First-principles data

At the r2SCAN level, K4CePa3O12 [Im-3m] shows a number of 6d electrons per protactinium atom in filled states of 1.7, a band center ε_6d − EF of occupied Pa states of -2.64 eV, a number of 5f electrons per protactinium atom in filled states of 1.5, a band center ε_5f − EF of occupied Pa states of -1.45 eV, a number of 2p electrons per oxygen atom in filled states of 4.7 and a band center ε_2p − EF of occupied O states of -1.61 eV.

At the r2SCAN level, the lanthanum iridium zinc germanide LaIrZnGe₂ [I4̄m2, no. 119] shows a number of 3d electrons per zinc atom in filled states of 9.9, a band center ε_3d − EF of occupied Zn states of -7.67 eV, a number of 4s electrons per germanium atom in filled states of 1.4, a band center ε_4s − EF of occupied Ge states of -9.21 eV, a number of 4p electrons per germanium atom in filled states of 3.1 and a band center ε_4p − EF of occupied Ge states of -3.47 eV.

At the r2SCAN level, MgAg2Au [F-43m] shows a number of 4d electrons per silver atom in filled states of 9.9, a band center ε_4d − EF of occupied Ag states of -4.96 eV, a number of 5d electrons per gold atom in filled states of 9.8 and a band center ε_5d − EF of occupied Au states of -4.70 eV.

According to r²SCAN+rVV10, the cesium thallium cerium selenide Cs₄TlCe₃Se₈ [R3̄m, no. 166] has a number of 4f electrons per cerium atom in filled states of 1.1, a band center ε_4f − EF of occupied Ce states of -0.49 eV, a number of 4p electrons per selenium atom in filled states of 4.8 and a band center ε_4p − EF of occupied Se states of -2.08 eV.

According to r2SCAN, the La-Rh-Ga compound La₃Rh₄Ga₄ [C2/m, no. 12] has a number of 4s electrons per gallium atom in filled states of 1.2, a band center ε_4s − EF of occupied Ga states of -6.68 eV, a number of 4p electrons per gallium atom in filled states of 2.0 and a band center ε_4p − EF of occupied Ga states of -2.49 eV.

According to r2SCAN, the actinium silver indium fluoride AcAg₂InF₈ [P2/m, no. 10] has a number of 6d electrons per actinium atom in filled states of 0.8, a centre of gravity of the occupied Ac 6d states with respect to the top of the valence band of -4.54 eV, a number of 5f electrons per actinium atom in filled states of 0.4, a centre of gravity of the occupied Ac 5f states with respect to the top of the valence band of -4.01 eV, a number of 2p electrons per fluorine atom in filled states of 5.5 and a centre of gravity of the occupied F 2p states with respect to the top of the valence band of -3.83 eV.

At the r2SCAN level, the magnesium cobalt nickel germanide Mg₂CoNiGe₂ [Ibam, no. 72] shows a number of 3d electrons per cobalt atom in filled states of 8.0, a band center ε_3d − EF of occupied Co states of -2.23 eV, a number of 3d electrons per nickel atom in filled states of 8.9, a band center ε_3d − EF of occupied Ni states of -2.22 eV, a number of 4s electrons per germanium atom in filled states of 1.6 and a band center ε_4s − EF of occupied Ge states of -9.23 eV.

At the r²SCAN+U level, Ni₅Te₂O₁₂ [C2, no. 5] shows a number of 3d electrons per nickel atom in filled states of 8.2, a centre of gravity of the occupied Ni 3d states with respect to the top of the valence band of -3.24 eV, a number of 5s electrons per tellurium atom in filled states of 0.7, a centre of gravity of the occupied Te 5s states with respect to the top of the valence band of -10.15 eV, a number of 5p electrons per tellurium atom in filled states of 1.2 and a centre of gravity of the occupied Te 5p states with respect to the top of the valence band of -6.14 eV.